Computed values

perovskite SrZrO3, (001) film at +1% biaxial strain, space group Pnma, pseudocubic axes a ≤ b, single domain at 0 K and fixed strain
functional: r2SCAN+rVV10 with PBEsol's Born charges and ε∞
remark: not checked against measurements
out-of-plane dielectric constant between fields of ±1 MV/cm: 33.6
out-of-plane ΔP at 1 MV/cm: 2.89 μC/cm2
out-of-plane energy storage density at 1 MV/cm: 1.45 J/cm³

α-cristobalite SiO2(101) surface with 4.9 single silanols/nm², etch step (*O)3Si(NH2) + HCl(g) → (*O)2SiCl(NH2) + *OH (HCl breaking the Si-O back bond), A_cell = 1.63 nm²
functional: rev-vdW-DF2//r2SCAN+rVV10
remark: r2SCAN+rVV10 missed its lab check on barriers
E_a (from the adsorbed state): 1.44 eV
E(TS) − E(separated reactants): 1.08 eV
activation energy of the reverse reaction: 0.01 eV
overall energy barrier (largest rise from any state to a later one): 1.44 eV

AlN [P63mc], basal 90° Shockley partial, Burgers vector 1/3⟨1-100⟩, line along ⟨11-20⟩, glide plane (0001), lowest core structure found, dipole array with cores 14 Å apart
functional: r2SCAN
remark: not checked against measurements
d_min(Al-N) at the Al core: 1.80 Å
length of the most extended aluminum–nitrogen bond at the aluminum core: 2.08 Å
d(Al-Al) at the Al core: 2.65 Å

the reaction Ru(C2H5)(CO)* → Ru(CO)* + C2H5* on Ru(10-15)
functional: rev-vdW-DF2
remark: this method missed its lab check
activation energy from the adsorbed reactant: 0.32 eV

SiMe4 adsorbed on hydroxylated α-Al2O3(0001), with 15.3 bridging OH per nm², coverage 0.73 per nm², intact
functional: r2SCAN+rVV10
remark: not checked against measurements
adsorption energy, defined as E(adsorbate/surface) − E(surface) − E(free adsorbate): -0.44 eV

c-Si, nitrogen–zinc complex (N_{Si}–Zn_{Si}), charge -1, C3v symmetry, local vibrational mode: the only one, 2-fold degenerate
functional: r2SCAN
mode frequency (harmonic): 631 cm⁻¹
harmonic mode frequency ω (64-site supercell, Brillouin zone sampled at one point): 624 cm⁻¹
localised-mode wavenumber in the harmonic approximation for ¹⁵N rather than ¹⁴N on the defect's N site: 615 cm⁻¹

W-for-Si substitution at the (110) twin boundary of MnP-structure NiSi, with 1.47 solute atoms per square nanometre
functional: RPBE
remark: not checked against measurements
segregation energy relative to the equivalent site in bulk NiSi (negative if bound), most stable site: -1.32 eV

amorphous HfO2 with 6.7 OH per nm², reaction [C6H6N]* + Hf(MeCp)2Me(OMe) → Me* + [C6H6N]Hf(MeCp)2(OMe) (Hf(MeCp)2Me(OMe) = methoxo(methyl)bis(methylcyclopentadienyl)hafnium) at a full inhibitor layer of aniline (bound by aniline + OH* → C6H6N* + H2O; 4.2 per nm²), 1.19 nm² cell, gas at 10 Pa
functional: transition-state theory on optB88-vdW//r2SCAN+rVV10
remark: not checked against measurements; a higher saddle may lie on the way; from a constrained structure, not a true saddle; one patch of a glass that a learned potential made; with estimated vibrations
log10 of the net rate per site in s⁻¹ at 150 °C, ignoring competing reactions: -23.7
log10 of the net rate per site in s⁻¹ at 250 °C, ignoring competing reactions: -19.9
log10 of the net rate per site in s⁻¹ at 350 °C, ignoring competing reactions: -17.4